First-principles data

Q: What does MS0 give for PbMn2I6 [C2/m]?
A: The maximum site-projected spin moment is 4.523 μB.

Q: What does vdW-DF2 give for triclinic CuS$_{2}$C$_{2}$O$_{6}$F$_{6}$ [P$\bar{1}$]?
A: The maximum site-projected spin moment is 0.681 μB.

Task: estimate the PBEsol result for tetragonal MnFe$_{4}$Al$_{3}$(110) [P4/mmm] (slab thickness = 9.9 Å).
Answer: maximum site-projected spin moment 2.077 μB

Task: estimate the r²SCAN result for C substituting for O (next to 4 Ca) in Ca2Ta2O7 [Fd-3m] (1 in 28) (remark: doubtful: two programs disagree under PBEsol).
Answer: maximum site-projected spin moment 1.328 μB

Task: estimate the r²SCAN result for tetragonal NaTl$_{2}$MnCl$_{6}$ [I4/m].
Answer: maximum site-projected spin moment 3.733 μB

Q: What does HSE06 give for tetragonal Li$_{3}$UO$_{4}$(100) [I4/mmm] (slab thickness = 11.1 Å)?
A: The maximum site-projected spin moment is 1.083 μB.

Q: What does r2SCAN+rVV10 give for the (001) surface of NiTi2O5 [Cmcm] (4.9 Å film)?
A: The maximum site-projected spin moment is 1.663 μB.

Task: estimate the r²SCAN result for Cs2Cu3HfF12 [R-3m] (remark: not the ground state).
Answer: maximum site-projected spin moment 0.797 μB

Task: estimate the r²SCAN result for rhombohedral CrMoF$_{6}$ [R$\bar{3}$].
Answer: maximum site-projected spin moment 2.631 μB

Task: estimate the HISS result for rhombohedral RbEuS$_{2}$(11$\bar{2}$0) [R$\bar{3}$m] (slab thickness = 6.2 Å) (remark: doubtful: the result may have an error that comes from the set-up or the analysis).
Answer: maximum site-projected spin moment 6.219 μB

Task: estimate the r2SCAN+rVV10 result for orthorhombic Rb$_{2}$MnSe$_{2}$ [Ibam] (remark: not the ground state).
Answer: maximum site-projected spin moment 4.442 μB

Task: estimate the r²SCAN result for hexagonal CsVI$_{3}$(10$\bar{1}$0) [P6$_{3}$/mmc] (slab thickness = 6.9 Å) (remark: not the ground state).
Answer: maximum site-projected spin moment 2.792 μB

Task: estimate the r²SCAN result for P on the O site in NiAs-type barium oxide (1-in-24 replacement) (remark: doubtful: two programs disagree under PBEsol).
Answer: maximum site-projected spin moment 0.623 μB

Task: estimate the r²SCAN result for S on the F site (site 2 of 5) in monoclinic K$_{2}$HTiF$_{7}$ [P2$_{1}$/m] (1-in-28 replacement) (remark: doubtful: the result may have an error that comes from the set-up or the analysis).
Answer: maximum site-projected spin moment 0.439 μB

Q: What does optPBE-vdW give for monoclinic Hf$_{2}$VSnS$_{8}$ [P2/m]?
A: The maximum site-projected spin moment is 1.037 μB.

Task: estimate the HISS result for orthorhombic MnSbSe$_{2}$Br [Pnma] (remark: not the ground state).
Answer: maximum site-projected spin moment 4.663 μB